Crystal & Symmetry & Case & Theory & Remark & Result \\
\hline
tetragonal Ti3TaIn2 & No. 123 & at p = 5 GPa & MACE-MPA-0 (machine-learned potential) & without LO-TO splitting & highest-frequency Γ mode without LO–TO splitting 239 1/cm \\
cubic SrWO3 & - & - & BEEF-vdW & - & E_form -2.38 eV/atom \\